Computed values

amorphous indium-gallium oxide (2:1 In:Ga), O atom (bonded to 2 In and 2 Ga; 3.20 Å from the defect) at an O vacancy holding two H (charge 0; as two H on metals; the missing O was bonded to 2 In and 2 Ga; nearest metals In at 1.9 Å, Ga at 2.1 Å, In at 2.1 Å, Ga at 2.9 Å and Ga at 3.4 Å); HSE06 on r2SCAN geometries (remark: such values missed their lab check; a learned potential made the glass; includes a lasting rearrangement of the glass); ¹⁷O C_Q: -3.04 MHz
monoclinic HfO2, (V_O–H_i) defect complex, on the O site with 3 Hf neighbours at a mean 2.08 Å, net spin 1 μB at charge +2 and 0 μB at charge +1, in a metastable form at charge +1; HSE (remark: one charge is never the lowest (negative U); the pair isn't bound at some charges); offset ΔQ of the potential energy curve minima for charge states +2 and +1: 3.37 amu^½ Å; peak atomic displacement for the +2/+1 charge-state pair: 0.16 Å
α-cristobalite SiO2(101) with 4.9 single silanols per nm², I atom (in I2Sb; bonded to Sb; one of 2 alike) of the adsorbed product of the step O-H* + SbI3 → O-SbI2* + HI, coverage 0.61 per nm²; r2SCAN ΔSCF on r2SCAN+rVV10 geometries (remark: not checked against measurements; the product may have lower forms; less sure, as electrons probably drifted into a level that the hole pulls down); I 3d5/2 XPS chemical shift referenced to the I atom bonded to Sb in the free SbI3 molecule: -0.70 eV; core-hole screening part of the I 3d5/2 CLS relative to I bonded to Sb in an isolated SbI3 molecule: -0.45 eV
Ti5Si3 [P63/mcm], Mg_i diffusion; PBEsol on r2SCAN geometries (remark: not checked against measurements); Em along [001]: 1.00 eV; Em (3D), upper bound: 3.67 eV; dissolution energy of Mg at the rate-limiting saddle point (reference: bulk magnesium): 3.66 eV
clean InP(110), reaction AsH2C(CH3)3(g) → AsHC(CH3)3* + H* (dissociative adsorption; AsHC(CH3)3 goes to the In atom and H to the P atom) at two top atoms that face each other across a trough (bare In and bare P), 1.47 nm² cell; r2SCAN+rVV10; ZPVE correction to ΔE‡ referenced to the adsorbed reactants: -0.10 eV; zero-point energy correction to the transition-state energy relative to the separated reactants: -0.09 eV; ΔZPE_ads (pre-reaction state): 0.01 eV; ZPE correction to the reaction energy, separated reactants to product: 0.00 eV
ordered Ga0.25Al0.75P [P-43m], Pb_Ga center, an ordered alloy; DD-RSH-CAM (remark: this method missed its lab check); max. stable charge state q: 1 e; lower limit of the stable charge states: -1 e
initially bare tetragonal SrTiO3(001), TiO2-ended, after adsorbing 5.0 HF per nm², removal of one surface atom as H2O(g), 1.21 nm² cell; RPBE//r2SCAN+rVV10 (remark: not checked against measurements; a rebuilt layer, which a real surface needn't reach; an upper bound); energy required for removal at the least strongly held site found, any ligands being taken from the surface: 0.67 eV
AlN, (O_N–Sc_Al) defect complex, charge 0, spin 1/2, about C1 symmetry, nucleus: O with 3 Al at 1.84 to 1.96 Å and 1 Sc at 2.14 Å, part of the defect, 2.14 Å from the atom with the most spin; PBEsol on HSE06 geometries; isotropic ¹⁷O hyperfine constant A_iso: -70.0 MHz; anisotropic ¹⁷O hyperfine coupling constant b (A∥ = a + 2b): -6.43 MHz; ¹⁷O quadrupole coupling constant: 1.97 MHz; atomic spin population (Voronoi partitioning): 0.067 electrons
amorphous In-Ga-Zn oxide (In:Ga:Zn = 3:1:1), O atom (bonded to 2 In and 1 Ga; 3.11 Å from the defect) at an O vacancy holding one H (charge -1; as H on metal; the missing O was bonded to 2 In and 2 Zn; nearest metals Zn at 1.8 Å, Zn at 1.9 Å, In at 2.1 Å, In at 2.6 Å and Zn at 3.7 Å); HSE06 on r2SCAN geometries (remark: such values missed their lab check; a learned potential made the glass; it may ionize in a larger cell; metals trap two of the electrons, and in HSE06 such forms are almost never as stable as charge +1); ¹⁷O C_Q: 4.06 MHz
H3PO4-induced splitting of Si(OSiH3)2Cl-OSiH3 (SiO2 model cluster) at its Si–O bond under aqueous conditions, 3 further explicit waters, etchant at 1 mol/L, associative path; PBE0-D3(BJ)/SMD//B3LYP-D4 (remark: this method missed its lab check); Gibbs free energy change for forming the intermediate adduct from the separated reactants at 25 °C: 38.4 kJ/mol
an extra V atom in amorphous Ru50Zr50, relaxed from the largest voids, mean over sites; RPBE on r2SCAN geometries (remark: not checked against measurements; a learned potential made the glass; some hops end in hardly any well); saddle-point energy of the lowest-barrier hop relative to bulk V: 1.32 eV
Cd [P63/mmc], brittle cleavage parallel to the (10-10) crystallographic plane; r²SCAN (remark: this method missed its lab check; may depend on the slab's thickness; leaves out plastic flow and lattice trapping); Griffith K_Ic for the least tough crack-front direction: 0.288 MPa m^0.5; Griffith K_Ic for the toughest crack-front direction: 0.36 MPa m^0.5